DFT results

## H-covered GaN(0001)-2×2 with N adatoms, reaction Mg(C5H5)2(g) + H* → MgC5H5* + C5H6(g) (exchange with a surface group; the molecule's C atom bonds to the surface group's H atom, and the rest of the molecule stays on the surface) at a surface N adatom, 1.05 nm² cell
rev-vdW-DF2//r²SCAN+rVV10 results
remark: not checked against measurements
E_ads before reaction (negative = bound): -0.81 eV
energy of reaction between isolated reactants and isolated products: 0.59 eV
ΔE_rxn from the separated reactants to the adsorbed products, prior to desorption: 0.15 eV
E_des of the gaseous product: 0.44 eV